Task: estimate the DFT (LDA) result for L21 FeRu$_{2}$Si (at the lattice parameters of Ru$_{2}$GeSi).
Answer: net spin moment 0.87 μ_B/atom

Task: estimate the DFT (r2SCAN) result for orthorhombic FePdLaGe$_{2}$ (space group #22) ((001) plane strained biaxially by -2.4%, remaining dimensions unchanged).
Answer: net spin moment 0.00 μ_B/atom

Q: What does PBE+U give for orthorhombic V$_{3}$PbO$_{8}$ (space group #65)?
A: The net spin moment is 0.24 μ_B/atom.

Q: What does DFT-PBEsol give for tetragonal Co$_{2}$PtFe$_{3}$ (space group #123)?
A: The net spin moment is 2.02 μ_B/atom.

Q: What does DFT (r2SCAN) give for cubic ZnFe$_{3}$C (space group #221) (-0.8% biaxial strain parallel to (001))?
A: The net spin moment is 1.35 μ_B/atom.

Task: estimate the PBE+D3(BJ) result for trigonal VWNb$_{2}$S$_{8}$ (space group #156).
Answer: net spin moment 0.08 μ_B/atom

Q: What does DFT-PBEsol give for orthorhombic NiFeAsCl (space group #25) (remark: not the ground state)?
A: The net spin moment is 0.68 μ_B/atom.

Q: What does DFT-PBE give for tetragonal CoWAs (space group #129)?
A: The net spin moment is 0.07 μ_B/atom.

Task: estimate the r2SCAN+rVV10 result for VPtSe2Te2 (space group P2/m) (on the lattice of WPtSe2Te2).
Answer: net spin moment 0.30 μ_B/atom

Task: estimate the r2SCAN+rVV10 result for FeCoB2 (space group P21/m).
Answer: net spin moment 0.31 μ_B/atom

Task: estimate the PBE+U result for Bi4NiGa7O18 (space group P2).
Answer: net spin moment 0.03 μ_B/atom

Q: What does DFT-PBEsol give for tetragonal PtCo$_{4}$Fe$_{3}$ (space group #139)?
A: The net spin moment is 1.87 μ_B/atom.

Q: What does DFT-PBEsol give for tetrataenite (FeNi) (+3.6% shear deformation between [110] and [001])?
A: The net spin moment is 1.57 μ_B/atom.
In the lab, unstrained Fe0.5Ni0.5 (alloy, Fm-3m) shows a saturation moment per atom of 1.56 μB (single crystal, 300 K, disordered, volume magnetization).

Task: estimate the DFT-PBE result for CaMnPb2 (space group I-4m2) (+2% biaxial strain in the (001) plane).
Answer: net spin moment 0.00 μ_B/atom

Q: What does DFT-PBE give for hexagonal Ni$_{2}$LuB (space group #180)?
A: The net spin moment is 0.00 μ_B/atom.

Task: estimate the HSEsol result for BaCo2Bi2O (space group P4/mmm).
Answer: net spin moment 0.68 μ_B/atom